DFT results

Task: estimate the r2SCAN+rVV10 result for the reaction O-H* + O-Ta(NMe2)4* → (O)2Ta(NMe2)3* + HNMe2 (later ligand exchange; following O-H* + Ta(NMe2)5 → O-Ta(NMe2)4* + HNMe2; the grafted Ta is bonded to one O of the surface) on α-cristobalite SiO2(101) with 4.9 single silanols per nm² (1.63 nm² cell).
Answer: pre-reaction HOMO level of the slab relative to E<sub>vac</sub> -5.08 eV, energy of the slab's lowest unoccupied state relative to the vacuum level before reaction -1.26 eV, vacuum-referenced highest occupied level of the reacted slab once any volatile product has desorbed -5.09 eV and slab LUMO energy relative to vacuum after the reaction step (any gaseous product removed) -1.86 eV